According to r2SCANh, triclinic Ir₇InBi₈O₃₂ in P1, #1 has a volume of 13 Å³/atom.